Computed values

Formula	Symmetry	System	Theory	Remark	Result
SSbTi2	R3m	-	r2SCAN meta-GGA	-	lattice parameter a 3.566 Å; c lattice constant 19.36 Å
InK2O4Sc	P2/m	-	HSE06 hybrid DFT	-	lattice parameter a 5.657 Å; cell length b 3.256 Å; c lattice constant 6.415 Å
Ga4As3Bi	P-43m	Sn substituting for Bi, 1 in 4	r2SCAN meta-GGA	-	lattice parameter a 5.826 Å; avg. dopant–NN distance (4 neighbors) 2.554 Å; change in average atomic volume -0.716 %
Mo2Se8TiW	Cm	N dopant on a Se site (site 4 of 8), site fraction 1/16	r²SCAN+D3(BJ)	-	lattice parameter a 26.57 Å; cell length b 3.305 Å; c lattice constant 5.758 Å; avg. dopant–NN distance (3 neighbors) 1.957 Å; change in average atomic volume -0.841 %
Ba3BiNaO6	R-3c	-	r2SCAN meta-GGA	-	lattice parameter a 10.43 Å; c lattice constant 12.12 Å
AgHf2Pd3	P4mm	-	r2SCAN meta-GGA	-	lattice parameter a 3.445 Å; c lattice constant 8.695 Å; volumetric mass density 12.62 g/cm³; average nearest-neighbor distance 2.790 Å; minimum interatomic distance 2.745 Å
Nb2NiS6	C2/m	-	r²SCAN+rVV10	-	lattice parameter a 11.91 Å; cell length b 3.281 Å; c lattice constant 9.877 Å
D019 Fe3Ga	P6_3/mmc	Ag dopant on a Fe site, 8.33% Ag doping	DFT (PBEsol)	-	lattice parameter a 5.153 Å; c lattice constant 4.159 Å; avg. dopant–NN distance (12 neighbors) 2.595 Å; change in average atomic volume 3.761 %
Cs3Rb2CuSb2	R-3m	-	r2SCAN meta-GGA	-	lattice parameter a 6.353 Å; c lattice constant 29.02 Å
KAgCl3	C2/c	Sr substituting for K, 1 in 6	r2SCAN meta-GGA	-	lattice parameter a 15.59 Å; cell length b 4.447 Å; c lattice constant 9.729 Å; avg. dopant–NN distance (8 neighbors) 3.088 Å; change in average atomic volume 1.792 %
L12 AuCu3	-	In dopant on a Cu site, site fraction 1/24	r2SCAN meta-GGA	-	lattice parameter a 3.764 Å; avg. dopant–NN distance (12 neighbors) 2.739 Å; change in average atomic volume 2.192 %
O8SiSn6	F-43m	-	r2SCAN meta-GGA	-	lattice parameter a 10.36 Å
chalcopyrite GeMgP2	-	As dopant on a Ge site, site fraction 1/8	r2SCAN meta-GGA	-	lattice parameter a 5.772 Å; c lattice constant 10.66 Å; avg. dopant–NN distance (4 neighbors) 2.415 Å; change in average atomic volume 0.690 %
CuO3Si	Pmma	Al dopant on a Si site, 8.33% Al doping	r²SCAN+rVV10	not the ground state	lattice parameter a 8.472 Å; cell length b 2.835 Å; c lattice constant 4.646 Å; avg. dopant–NN distance (4 neighbors) 1.763 Å; change in average atomic volume -0.401 %
Mg3VRh4	R-3m	Au substituting for Rh (next to 7 Mg, 6 Rh and 1 V), 1 in 16	r2SCAN meta-GGA	-	lattice parameter a 4.343 Å; c lattice constant 21.20 Å; avg. dopant–NN distance (14 neighbors) 2.881 Å; change in average atomic volume 0.909 %
Hg2Se3TeZn2	R3m	-	r2SCAN meta-GGA	-	lattice parameter a 4.237 Å; c lattice constant 42.22 Å
Pd5Se2	P-1	-	r2SCAN meta-GGA	-	lattice parameter a 5.540 Å; cell length b 6.073 Å; c lattice constant 7.497 Å
SrAg5In	I-4m2	-	r2SCAN meta-GGA	-	lattice parameter a 7.270 Å; c lattice constant 5.558 Å; volumetric mass density 8.386 g/cm³; average nearest-neighbor distance 2.840 Å; minimum interatomic distance 2.779 Å
GaInO4Zn	R3m	Re dopant on a Ga site, site fraction 1/4	r2SCAN meta-GGA	-	lattice parameter a 3.357 Å; c lattice constant 25.78 Å; avg. dopant–NN distance (5 neighbors) 2.052 Å; change in average atomic volume 2.353 %
C5MoSi2Ta2	P3m1	-	r2SCAN meta-GGA	-	lattice parameter a 3.214 Å; c lattice constant 13.80 Å
CsRbAg2SSe	Pm	-	HSE06 hybrid DFT	-	lattice parameter a 5.603 Å; cell length b 5.222 Å; c lattice constant 15.70 Å; volumetric mass density 3.941 g/cm³; average nearest-neighbor distance 2.746 Å; mean Ag–neighbor distance (4 nearest neighbors) 2.614 Å
PdCuGa	-	(100) film, about 8 Å thick	DFT (PBEsol)	-	lattice parameter a 3.072 Å; cell length b 8.497 Å; average nearest-neighbor distance 2.509 Å; geometric thickness (center to center of the outermost atoms) 6.261 Å
Ga2SnY5	Fmmm	-	r2SCAN meta-GGA	-	lattice parameter a 11.10 Å; cell length b 11.10 Å; c lattice constant 13.85 Å
Ba2Mg3Zn	R-3m	Cu substituting for Mg, 1 in 12	r2SCAN meta-GGA	-	lattice parameter a 6.368 Å; c lattice constant 15.85 Å; avg. dopant–NN distance (6 neighbors) 3.059 Å; change in average atomic volume -1.410 %